Computed values

Ag2ZnF5 (silver zinc fluoride) (space group Cmcm, #63); r²SCAN+D3(BJ); average DOS within approximately ±0.4 eV of the Fermi level: 0.443 states/eV per atom
intermetallic WNi4 (space group C2/m, #12), nickel-site gold, substitution level 1/24; optB86b-vdW; average DOS within approximately ±0.4 eV of the Fermi level: 0.967 states/eV per atom